sodium vanadium nitride (Na3V6N11) (P4bm) ((100) in-plane biaxial strain of +1.2%) was studied in DFT (PBEsol), where its mh* (harmonic average over directions) equals 1.717 mₑ, its ΔE vs. the undeformed cell equals 1.077 meV per atom and its average in-plane stress (σxx + σyy)/2 (tensile > 0) equals 1.103 GPa.